First-principles data

cubic TiCu4Zn [F-43m] was studied in DFT (r2SCAN), where its average Bader volume of Ti equals 10.9 Å3, its average Bader volume of Cu equals 12.9 Å3 and its average Bader volume of Zn equals 14.2 Å3. Within DFT (r2SCAN), cubic MgZrPtAu [F-43m] is found to have an average Bader volume of Mg of 5.6 Å3, an average Bader volume of Zr of 13.3 Å3, an average Bader volume of Pt of 27.4 Å3 and an average Bader volume of Au of 25.8 Å3. Within r2SCAN+rVV10, monoclinic BaP5 [P21/m] is found to have an average Bader volume of Ba of 25.9 Å3 and an average Bader volume of P of 23.8 Å3. monoclinic LiTlMoO4 [Cm] was studied in DFT (r2SCAN), where its average Bader volume of Li equals 3.0 Å3, its average Bader volume of Tl equals 31.3 Å3, its average Bader volume of Mo equals 11.4 Å3 and its average Bader volume of O equals 18.5 Å3. monoclinic Sr6AlIr2O12 [C2/m] was studied in DFT (r2SCAN), where its average Bader volume of Sr equals 16.2 Å3, its average Bader volume of Al equals 3.2 Å3, its average Bader volume of Ir equals 11.1 Å3 and its average Bader volume of O equals 13.3 Å3. Within r2SCAN+rVV10, AgCu2SbTe4 [I-42m] is found to have an average Bader volume of Ag of 24.8 Å3, an average Bader volume of Cu of 16.9 Å3, an average Bader volume of Sb of 29.7 Å3 and an average Bader volume of Te of 36.0 Å3. Within DFT (r2SCAN), orthorhombic LiGd4AuO8 [Cmmm] is found to have an average Bader volume of Li of 3.2 Å3, an average Bader volume of Gd of 14.3 Å3, an average Bader volume of Au of 17.0 Å3 and an average Bader volume of O of 13.2 Å3. Within DFT (r2SCAN), monoclinic MnPd4Ag [C2/m] is found to have an average Bader volume of Mn of 11.2 Å3, an average Bader volume of Pd of 16.2 Å3 and an average Bader volume of Ag of 15.6 Å3. monoclinic Pb4O(BO3)(PO4) [P21/c] was studied in DFT (r2SCAN), where its average Bader volume of Pb equals 22.5 Å3, its average Bader volume of B equals 1.7 Å3, its average Bader volume of P equals 2.9 Å3 and its average Bader volume of O equals 15.0 Å3. Within r2SCAN+rVV10, cubic LiAg3TiSe4 [P-43m] is found to have an average Bader volume of Li of 4.8 Å3, an average Bader volume of Ag of 22.8 Å3, an average Bader volume of Ti of 10.8 Å3 and an average Bader volume of Se of 35.1 Å3. Within DFT (r2SCAN), monoclinic LaYO2(O2) [Cm] is found to have an average Bader volume of La of 17.9 Å3, an average Bader volume of Y of 12.8 Å3 and an average Bader volume of O of 13.5 Å3. tetragonal Sc3Sn [I4/mmm] was studied in DFT (r2SCAN), where its average Bader volume of Sc equals 17.7 Å3 and its average Bader volume of Sn equals 38.9 Å3. tetragonal Ti2TaCu [P4/mmm] was studied in DFT (r2SCAN), where its average Bader volume of Ti equals 11.6 Å3, its average Bader volume of Ta equals 23.0 Å3 and its average Bader volume of Cu equals 18.0 Å3. tetragonal KICl4 [I4/mcm] was studied in r2SCAN+rVV10, where its average Bader volume of K equals 20.2 Å3, its average Bader volume of I equals 27.3 Å3 and its average Bader volume of Cl equals 32.0 Å3. Within DFT (r2SCAN), Sc8Ru2Pt [Imm2] is found to have an average Bader volume of Sc of 13.1 Å3, an average Bader volume of Ru of 39.4 Å3 and an average Bader volume of Pt of 38.8 Å3. Within DFT (r2SCAN), tetragonal Mg5GaSn4 [P4/mmm] is found to have an average Bader volume of Mg of 7.7 Å3, an average Bader volume of Ga of 33.6 Å3 and an average Bader volume of Sn of 38.2 Å3. Te [Pnnm] was studied in r2SCAN+rVV10, where its average Bader volume of Te equals 33.1 Å3. Within DFT (r2SCAN), monoclinic Ni5Pt6 [P2/m] is found to have an average Bader volume of Ni of 9.9 Å3 and an average Bader volume of Pt of 17.4 Å3. La2AuIn8 [P4/mmm] was studied in DFT (r2SCAN), where its average Bader volume of La equals 23.6 Å3, its average Bader volume of Au equals 25.8 Å3 and its average Bader volume of In equals 26.9 Å3. tetragonal Nb2VRh [P42/mmc] was studied in DFT (r2SCAN), where its average Bader volume of Nb equals 15.2 Å3, its average Bader volume of V equals 12.4 Å3 and its average Bader volume of Rh equals 21.3 Å3. Within DFT (r2SCAN), tetragonal TaNbMn [I4mm] is found to have an average Bader volume of Ta of 16.7 Å3, an average Bader volume of Nb of 15.5 Å3 and an average Bader volume of Mn of 14.4 Å3. monoclinic CoSnSe3 [P21/m] was studied in r2SCAN+rVV10, where its average Bader volume of Co equals 10.8 Å3, its average Bader volume of Sn equals 19.7 Å3 and its average Bader volume of Se equals 25.7 Å3. Hf3NiPd3As4 [Pm] was studied in DFT (r2SCAN), where its average Bader volume of Hf equals 13.7 Å3, its average Bader volume of Ni equals 12.9 Å3, its average Bader volume of Pd equals 18.0 Å3 and its average Bader volume of As equals 20.9 Å3. monoclinic TlCr3V2S8 [Cm] was studied in DFT (r2SCAN), where its average Bader volume of Tl equals 28.3 Å3, its average Bader volume of Cr equals 9.6 Å3, its average Bader volume of V equals 9.4 Å3 and its average Bader volume of S equals 22.9 Å3. MgTa2Ni9 [P4/mmm] was studied in DFT (r2SCAN), where its average Bader volume of Mg equals 4.9 Å3, its average Bader volume of Ta equals 12.3 Å3 and its average Bader volume of Ni equals 12.6 Å3. cubic CaCu3Sn4O12 [Im-3] was studied in DFT (r2SCAN), where its average Bader volume of Ca equals 11.7 Å3, its average Bader volume of Cu equals 10.2 Å3, its average Bader volume of Sn equals 9.6 Å3 and its average Bader volume of O equals 12.0 Å3. Within DFT (r2SCAN), Ba5B4TeO14 [P4/mnc] is found to have an average Bader volume of Ba of 23.5 Å3, an average Bader volume of B of 1.6 Å3, an average Bader volume of Te of 8.6 Å3 and an average Bader volume of O of 15.1 Å3. Within r2SCAN+rVV10, monoclinic Ba(SeH)I [C2/m] is found to have an average Bader volume of Ba of 29.6 Å3, an average Bader volume of H of 7.6 Å3, an average Bader volume of Se of 39.0 Å3 and an average Bader volume of I of 56.6 Å3. Within DFT (r2SCAN), trigonal NiRh2Pd2 [P-3m1] is found to have an average Bader volume of Ni of 11.3 Å3, an average Bader volume of Rh of 14.2 Å3 and an average Bader volume of Pd of 14.8 Å3. Zr3Ag2In4 [C2/m] was studied in DFT (r2SCAN), where its average Bader volume of Zr equals 17.8 Å3, its average Bader volume of Ag equals 21.7 Å3 and its average Bader volume of In equals 23.3 Å3. tetragonal Ta2NbFe3 [P4/mmm] was studied in DFT (r2SCAN), where its average Bader volume of Ta equals 14.7 Å3, its average Bader volume of Nb equals 14.5 Å3 and its average Bader volume of Fe equals 14.2 Å3. tetragonal Pd3PtCu4 [P4/mmm] was studied in DFT (r2SCAN), where its average Bader volume of Pd equals 15.5 Å3, its average Bader volume of Pt equals 17.0 Å3 and its average Bader volume of Cu equals 10.7 Å3.